First-principles data

According to RPBE at r2SCAN's lattice, an interstitial Cu atom complexed with Al incorporated on the Si sublattice in α-quartz silica (charge +1, C1 symmetry, local vibrational mode: the 2nd highest of 2, mostly of atoms other than the defect's Al, in a phonon gap) (remark: its lab check passed, but had no case like this; may lie within the host's longitudinal optical band) has a vibrational frequency in the harmonic approximation of 868 cm-1.